- F_O defect in amorphous InGaZnO4, at an O site originally bonded to Ga at 2.02 Å, In at 2.11 Å, In at 2.16 Å, In at 2.29 Å: HISS (remark: a learned potential made the glass; not checked against measurements; one site in one model) (-1/+1) transition level below the conduction band -1.31 eV